| compound | method | remark | decadic logarithm of the forward rate coefficient in s⁻¹ at 200 °C | decadic logarithm of the forward rate coefficient in s⁻¹ at 300 °C | decadic logarithm of the forward rate coefficient in s⁻¹ at 400 °C |
|---|---|---|---|---|---|
| I atom transfer from adsorbed AlI4 to the Al-terminated Al3Ta(110) surface, leaving AlI3* | harmonic transition-state theory on rev-vdW-DF2 | this method missed its lab check on barriers; a bond is so stretched that an adsorbate may be little more than its pieces | 11.8 | 11.9 | 11.9 |